CH$_2$CCH* → CH$_2$CC* + H* on Al/Cu-terminated η2-CuAl(001) (axes b < c < a) | rev-vdW-DF2 (remark: this method missed its lab check) | reaction barrier measured from the adsorbed reactant: 1.27 eV
m-zirconia, Sr$_\text{Zr}$-F$_\text{O}$ associate, charge 0, spin 1/2, on the O site with 3 Zr at a mean 2.09 Å, about C1 symmetry, nucleus: F with 2 Zr at 2.09 to 2.23 Å and 1 Sr at 2.30 Å, part of the defect, 3.1 Å from the atom with the most spin | HSE06 (remark: this charge is never the stable one; in a test radical the isotropic part was over 25% off the all-electron value) | a$_{iso}$(¹⁹F): -0.76 MHz | axial component b of the fluorine-19 hyperfine interaction (A∥ = a$_{iso}$ + 2b): 1.73 MHz
silica (SiO$_2$), primary Si recoil, α-quartz form, 0 K, 180-atom system, knock-on in the [-0.41 0.18 0.24 -1] direction of an atom with 4 bonded O neighbours, aimed 51° away from one, initial line of flight missing the O site 1.1 Å ahead by 1.2 Å | r2SCAN molecular dynamics | largest single-atom E$_{kin}$ excluding the struck atom, following a recoil of 11.9 eV: 1.6 eV | largest single-atom E$_{kin}$ excluding the struck atom, following a recoil of 14.3 eV: 1.7 eV | largest single-atom E$_{kin}$ excluding the struck atom, following a recoil of 17.2 eV: 1.9 eV | largest single-atom E$_{kin}$ excluding the struck atom, following a recoil of 20.6 eV: 2.1 eV | largest single-atom E$_{kin}$ excluding the struck atom, following a recoil of 24.8 eV: 2.4 eV | largest single-atom E$_{kin}$ excluding the struck atom, following a recoil of 29.7 eV: 2.5 eV
corundum (alumina), Ga$_\text{Al}$-Ca$_\text{Al}$ associate, charge 0, spin 1/2, about C1 symmetry, nucleus: Ga with 5 O at 1.84 to 2.10 Å, part of the defect, 2.3 Å from the atom with the most spin | DD-PBE0 on HSE06 geometries | e²qQ/h for ⁶⁹Ga: 23.3 MHz | Voronoi atomic spin population ρ: -0.009 electrons
SiO$_2$ on a Si(001) substrate, Si dangling bond (backed by three Si, a centre of the Pb family) near the interface, 0.9 Å into the Si from interface 1, total charge 0, reaction: Si-H + H2O → Si-OH + H2 | r²SCAN (remark: one path at one site in one model; the reactants have a lower arrangement; not checked against measurements) | E$_{rel}$ of the initial state (ref. charge-neutral passivated site alone and free H$_2$O): 0.18 eV
clean Mo(100) + 15.2 N/nm², recoil ejection of N from the surface, N knocked outward at 0° to the surface normal, no atom higher, 3 N-Mo bonds to the substrate, 0.79 nm² supercell at 0 K | r2SCAN molecular dynamics (remark: not checked against measurements) | residual outward E$_k$ of escaped N (est., E$_{recoil}$ = 8.299 eV): 0.16 eV | residual outward E$_k$ of escaped N (est., E$_{recoil}$ = 11.22 eV): 3.25 eV
initially bare Nb(110), after adsorbing 4.3 O per nm², 0.92 nm² cell | r2SCAN+rVV10 | mean Bader charge per added oxygen atom bonded to 3 Nb: -1.24 e | mean O-Nb bond distance for added O coordinated to 3 Nb: 2.044 angstrom
the gas-phase ligand exchange TiH(CH3)Cp2 + SiH4 → TiH2Cp2 + SiH3CH3 | transition-state theory with Eckart tunneling on ωB97M-V//ωB97X-D3(BJ) (remark: not checked against measurements) | log10 P$_{rxn}$ (per collision, T = 100 °C, high-pressure limit): -16.1 | log10 P$_{rxn}$ (per collision, T = 200 °C, high-pressure limit): -14.0 | log10 P$_{rxn}$ (per collision, T = 300 °C, high-pressure limit): -12.6 | log10 P$_{rxn}$ (per collision, T = 400 °C, high-pressure limit): -11.6
diamond-cubic Ge (space group Fd-3m), P on Ge's site next to Sn on Ge's site, at the measured lattice, charge +1, atom: P with 3 Ge at 2.41 Å and 1 Sn at 2.56 Å, part of the defect | HSE06 ΔSCF on r2SCAN geometries (remark: such values missed their lab check, which had only other elements; one k-point can split like atoms by about 0.3 eV) | P 2p XPS chemical shift vs. P on the Ge site (q = +1): -0.15 eV
Pd(OH)(Me-amd) + e⁻ → Pd(OH) + Me-amd⁻ (gas-phase DEA), Me-amd: N,N'-dimethylacetamidinato | r2SCAN-D4//ωB97X-D3(BJ) (remark: not checked against measurements) | thermochemical threshold at 0 K: 1.39 eV
monoclinic hafnium oxide, Y$_\text{Hf}$-Sc$_\text{Hf}$ associate, charge -1, spin 1/2, about C1 symmetry, nucleus: Y with 7 O at 2.18 to 2.37 Å, part of the defect, 3.63 Å from the atom with the most spin | HSE06 (remark: this charge is never the stable one) | Voronoi atomic spin population ρ: -0.001 electrons | d-projected spin magnetization within the atom's PAW sphere: -0.001 electrons
reactant complex of the gas-phase oxidative addition Ir(Me-amd)(CO) + SiH$_2$Cl$_2$ → IrH(Me-amd)(SiHCl$_2$)(CO), singlet; Me-amd: N,N'-dimethylacetamidinate | ωB97M-V//ωB97X-D3(BJ) (remark: not checked against measurements) | 298 K enthalpy referenced to the isolated reactants: -29.6 kJ/mol
Cl-adsorbed In$_{0.5}$Ga$_{0.5}$As(110) (θ = 12.3 Cl/nm², initially adsorbate-free surface), 1.46 nm² surface cell | HSE06//r2SCAN+rVV10 (remark: a rebuilt layer, which a real surface needn't reach; r2SCAN+rVV10 missed its lab check on level shifts; the alloy is an ordered stand-in) | VBM position of the slab on the absolute vacuum scale: -6.93 eV | vacuum-aligned CBM energy of the slab: -5.51 eV
YAl$_3$N$_4$ (space group Cm), Re$_\text{Y}$, ordered alloy | r2SCAN with HSE06 band edges | zero-phonon line for hole capture in charge state +1: 1.96 eV | relaxation energy E$_{rel}$ (hole capture, initial charge +1): 0.64 eV | mean phonon energy E$_{ph}$ for capture of a hole by the +1 charge state: 68 meV | lower limit on the Huang–Rhys factor for hole capture by a center of charge +1: 9.5 | classical nonradiative hole-trapping barrier (defect charge +1 before capture): 0.68 eV | spectral width of the emission at T = 300 K (h⁺ capture, initial q = +1): 0.53 eV
amorphous multicomponent oxide with In, Ga and Zn cations in a mole ratio of 4:1:1, O atom (bonded to 3 In at 2.08 to 2.14 Å), sample 5, generated by quenching, no defect introduced | r2SCAN with semicore states (remark: such values missed their lab check; a learned potential made the glass) | ¹⁷O quadrupole coupling constant (C_Q): 4.16 MHz
the reactant complex of the gas-phase protolysis Ta(CH3O)4(OH) + H2O → Ta(CH3O)3(OH)2 + CH3OH, singlet | r2SCAN-D4//ωB97X-D3(BJ) (remark: not checked against measurements) | 298 K enthalpy referenced to the isolated reactants: -46.0 kJ/mol